First-principles data

At the r²SCAN+rVV10 level, a top Mg atom (originally bonded to 5 Cl) carrying 2 CNCH3 on MgCl2(10-14) slab (surface unit cell of 1.56 nm²) (remark: a state may be metastable) shows a q_Bader(Mg) of 1.74 e, a total Bader charge of the ligands of 0.00 e, an outward atomic displacement of Mg of 0.29 Å, a minimum Mg-surface bond length of 2.42 Å and a number of surface bonds retained by the Mg atom of 4.